Formula; System; Method; DOS near EF (about ±0.4 eV) [states/eV per atom]
CrB-type TaB; neutral native boron interstitial, 28-atom supercell; rev-vdW-DF2; 0.233